Computed values

Task: estimate the rev-vdW-DF2 result for a single Zr-for-Si substitution 3.3 Å under the mixed Ni–Si termination of NiSi(010) (lattice parameters b < a < c) (remark: metastable, as a structure with a displaced host atom lies lower).
Answer: height h of Zr above the top atoms of the bare surface -3.05 angstrom, Zr displacement from the ideal lattice site 0.47 angstrom, nearest Zr–Ni separation 2.51 angstrom, nearest Zr–Si separation 2.76 angstrom, Zr Bader charge 1.47 e and maximum host-atom displacement Δr_max 0.78 angstrom

Task: estimate the rev-vdW-DF2 result for Zr in place of one Ti atom 2.2 Å below the Ti(0001) surface (remark: magnetic, but relaxed without spin).
Answer: height h of Zr above the top atoms of the bare surface -2.04 angstrom, Zr displacement from the ideal lattice site 0.12 angstrom, nearest Zr–Ti separation 2.82 angstrom, Zr Bader charge -0.10 e and maximum host-atom displacement Δr_max 0.19 angstrom

Q: What does rev-vdW-DF2 give for a single Zr-for-Ti substitution 0.8 Å under the mixed Si–Ti termination of TiSi(210) (lattice constants b < c < a)?
A: The height h of Zr above the top atoms of the bare surface is -0.73 angstrom, the Zr displacement from the ideal lattice site is 0.11 angstrom, the nearest Zr–Si separation is 2.63 angstrom, the nearest Zr–Ti separation is 3.18 angstrom, the Zr Bader charge is 1.20 e and the maximum host-atom displacement Δr_max is 0.11 angstrom.